{"compound": "WMo2", "space_group": "#164", "system": "+0.5% biaxial strain in the (0001) plane", "method": "DFT (r2SCAN)", "strain along the (0001) plane normal [%]": -0.420}
{"compound": "PbMnI4", "space_group": "#166", "system": "+1% biaxial strain in the (0001) plane", "method": "PBE+D3(BJ)", "strain along the (0001) plane normal [%]": -0.721}
{"compound": "ordered Ge1.5Si1.5N4", "space_group": "#174", "system": "-2.25% biaxial strain in the (0001) plane", "method": "DFT-PBEsol", "strain along the (0001) plane normal [%]": 1.095}
{"compound": "Li8VO6", "space_group": "#148", "system": "+1% biaxial strain in the (0001) plane", "method": "DFT-PBE", "strain along the (0001) plane normal [%]": -0.638}
{"compound": "Na2TaNbO6", "space_group": "#146", "system": "+1% biaxial strain in the (0001) plane", "method": "DFT (r2SCAN)", "strain along the (0001) plane normal [%]": -0.757}
{"compound": "ordered W0.5Mo0.5S2", "space_group": "#164", "system": "-1% biaxial strain in the (0001) plane", "method": "PBE+D3(BJ)", "strain along the (0001) plane normal [%]": 0.342}
{"compound": "VReS2Te2", "space_group": "#187", "system": "+1.5% biaxial strain in the (0001) plane", "method": "PBE+D3(BJ)", "strain along the (0001) plane normal [%]": -0.794}
{"compound": "LaYH6O6", "space_group": "#174", "system": "+2.4% biaxial strain in the (0001) plane", "method": "DFT (r2SCAN)", "strain along the (0001) plane normal [%]": -1.568}
{"compound": "Pd3Ni3GeSi2", "space_group": "#174", "system": "+1.5% biaxial strain in the (0001) plane", "method": "DFT-PBE", "strain along the (0001) plane normal [%]": -2.251}
{"compound": "ordered Mg0.5Cd0.5Te", "space_group": "#160", "system": "-1% biaxial strain in the (0001) plane", "method": "DFT-PBEsol", "strain along the (0001) plane normal [%]": 0.879}
{"compound": "Ba2H3NO6", "space_group": "P-62m", "system": "+3.6% biaxial strain in the (0001) plane", "method": "DFT-PBEsol", "strain along the (0001) plane normal [%]": -2.084}
{"compound": "CoPdCu", "space_group": "#164", "system": "+0.75% biaxial strain in the (0001) plane", "method": "DFT-PBEsol", "remark": "doubtful", "strain along the (0001) plane normal [%]": -0.560}
{"compound": "Al2NP", "space_group": "#160", "system": "-0.75% biaxial strain in the (0001) plane", "method": "DFT-PBE", "strain along the (0001) plane normal [%]": 0.325}
{"compound": "HfSnSSe3", "space_group": "#156", "system": "+3% biaxial strain in the (0001) plane", "method": "PBE+D3(BJ)", "strain along the (0001) plane normal [%]": -1.839}
{"compound": "1T-stannic sulfide", "system": "+1% biaxial strain in the (0001) plane", "method": "PBE+D3(BJ)", "strain along the (0001) plane normal [%]": -0.976}
{"compound": "ordered Ta0.5Nb0.5C", "space_group": "#174", "system": "+3% biaxial strain in the (0001) plane", "method": "DFT (LDA)", "strain along the (0001) plane normal [%]": -2.441}
{"compound": "Sn2Pt2S7Se", "space_group": "P3m1", "system": "-1.5% biaxial strain in the (0001) plane", "method": "PBE+D3(BJ)", "strain along the (0001) plane normal [%]": 2.135}
{"compound": "Ga2TeSe", "space_group": "P-6m2", "system": "-3% biaxial strain in the (0001) plane", "method": "PBE+D3(BJ)", "strain along the (0001) plane normal [%]": 1.664}
{"compound": "Nb3ReS4Se4", "space_group": "#156", "system": "-1% biaxial strain in the (0001) plane", "method": "r2SCAN+D3(BJ)", "strain along the (0001) plane normal [%]": 0.295}
{"compound": "LaPd2", "space_group": "#191", "system": "-1% biaxial strain in the (0001) plane", "method": "DFT-PBEsol", "strain along the (0001) plane normal [%]": 1.611}
{"compound": "In3Ga2Sb5", "space_group": "R3m", "system": "-0.75% biaxial strain in the (0001) plane", "method": "DFT-PBEsol", "strain along the (0001) plane normal [%]": 0.443}
{"compound": "Na3ClI2", "space_group": "#164", "system": "+3% biaxial strain in the (0001) plane", "method": "DFT-PBE", "strain along the (0001) plane normal [%]": -2.527}
{"compound": "Bi2SSeTe", "space_group": "#160", "system": "-0.5% biaxial strain in the (0001) plane", "method": "PBE+D3(BJ)", "strain along the (0001) plane normal [%]": 0.550}
{"compound": "Ti2TaW3", "space_group": "P3m1", "system": "+1.6% biaxial strain in the (0001) plane", "method": "DFT (r2SCAN)", "strain along the (0001) plane normal [%]": -1.556}